Simulation summary

- dittmarite-type KH2NiPO5(100), d_slab = 5.5 Å: HSE06 height difference between the highest and lowest nuclei in the film 4.719 angstrom, minimum distance between any two atoms 0.973 angstrom
- GaInS2(100) [#11], d_slab = 12.7 Å: HISS ionization potential (IP) 5.7 eV
- Ag4Sc [#87]: HSE06 near-Fermi-level density of states (DOS, window half-width ≈ 0.4 eV) 0.296 states/eV per atom
- MnCu2SiS4(100) [#121], d_slab = 7.9 Å: WC (remark: doubtful: it includes the strain energy of another functional's geometry) surface energy 1.1 J/m^2
- La6InAu11Ag3Ga9 [C222]: PBEsol near-Fermi-level density of states (DOS, window half-width ≈ 0.4 eV) 0.559 states/eV per atom
- PdPtZr6(100) [#139], d_slab = 9.3 Å: r2SCAN+D3(BJ)-ATM near-Fermi-level density of states (DOS, window half-width ≈ 0.2 eV) 0.904 states/eV per atom
- Ni2Ru5(0001) [#166], d_slab = 14.8 Å: r2SCAN vacuum work function 5.3 eV
- InSc6YN8 [#160], neutral V_{Sc} center (site 5 of 6), 48-site supercell, all Δμ = 0 relative to the elemental phases: r2SCAN formation enthalpy 10.1 eV
- AlPd, (110)-cut slab, thickness of about 10 Å, with substitution of the outermost Al by Zn: PBEsol near-Fermi-level density of states (DOS, window half-width ≈ 0.2 eV) 0.334 states/eV per atom
- NaSeAsS [Cc], Mg substituting for Na, 1 in 8: HSE06 (remark: doubtful: it includes the strain energy of another functional's geometry) substitution energy E_sub 0.2 eV
- GaRhV2(100) [#139], d_slab = 4.1 Å: r2SCAN surface energy 2.2 J/m^2
- AlHf3C2 MAX phase: WC near-Fermi-level density of states (DOS, window half-width ≈ 0.4 eV) 0.257 states/eV per atom
- Sn2In2Sr3(100) [#71], d_slab = 11.4 Å: HSE06 calculated E_gap 0.0 eV
- UCu2Ge2 [I4/mmm]: PBEsol near-Fermi-level density of states (DOS, window half-width ≈ 0.2 eV) 1.428 states/eV per atom, DOS spin polarization near EF 79.28 %, maximum local spin moment 2.116 Bohr magnetons; vs observed: ordered moment 1.6 μB (ThCr2Si2 type, for U)
- AlTa4C3 [#194]: TPSS near-Fermi-level density of states (DOS, window half-width ≈ 0.4 eV) 0.314 states/eV per atom
- Mn4WNb [#164]: PBEsol (remark: without LO-TO splitting) highest-frequency Γ mode without LO–TO splitting 320 1/cm
- Ir2HfSc [#65]: HSE06 cell volume per atom 17 Å³/atom
- Hf5Ge3 [#193], Ru_{Hf} center (15-fold site), 1/20 substitution: r2SCAN substitution energy E_sub 1.8 eV
- TaW3B4 [Cm]: r2SCAN ρ 15.23 g cm⁻³, average nearest-neighbour interatomic distance 2.100 angstrom, a 6.394 angstrom, lattice parameter b 6.208 angstrom, c 4.552 angstrom, conventional unit cell angle β 110.6 degrees
- Pd2CuSn [P4/mmm], neutral Sn-on-Pd antisite, 32-atom cell, from the pure elements: HSE06 (remark: doubtful: it includes the strain energy of another functional's geometry) formation enthalpy 2.1 eV
- PdMgSr, (100)-cut slab, thickness of about 8 Å, with substitution of the outermost Pd by Si: HSE06 calculated E_gap 0.0 eV
- Cu4LaP3 [#123], O_{P} center (4-fold site), 1/12 substitution: r2SCAN+D4 near-Fermi-level density of states (DOS, window half-width ≈ 0.4 eV) 0.337 states/eV per atom
- Bi3TeSe3 [#11], Pb_{Bi} center (next to 4 Se and 2 Te), 1/12 substitution: PBEsol near-Fermi-level density of states (DOS, window half-width ≈ 0.4 eV) 0.266 states/eV per atom
- RuZr5(100) [#12], d_slab = 15.4 Å: HSE06 calculated E_gap 0.0 eV
- Nb4Ta2CN5 [#187]: SCAN+rVV10 near-Fermi-level density of states (DOS, window half-width ≈ 0.4 eV) 0.279 states/eV per atom
- Ir3Hf2Mg(101) [#123], d_slab = 15.0 Å: r2SCAN near-Fermi-level density of states (DOS, window half-width ≈ 0.2 eV) 0.392 states/eV per atom
- Zr2InAl [I4/mmm]: PET-OMat-S (machine-learned potential) (remark: without LO-TO splitting) highest-frequency Γ mode without LO–TO splitting 249 1/cm
- AgPt2Mo9 [#10]: optB88-vdW near-Fermi-level density of states (DOS, window half-width ≈ 0.4 eV) 0.793 states/eV per atom
- Ni2HfSi2(100) [#129], d_slab = 5.5 Å: r2SCAN surface energy 2.2 J/m^2
- InRuSc(110) [#107], d_slab = 4.7 Å: PBEsol vacuum work function 4.1 eV
- GaZn2V [#123]: PBEsol+DMFT largest long-lived d-shell local moment in the paramagnetic state 0.326 Bohr magnetons, instantaneous d-shell moment (maximum over sites) 1.972 Bohr magnetons, mass enhancement factor 1.367
- PtSn2S2Se4 [#156], neutral S_{Se} center (site 3 of 4), supercell size: 63 atoms: HSE06 calculated width of the largest electronic gap close to EF 0.809 eV, calculated HOMO-LUMO gap 0.809 eV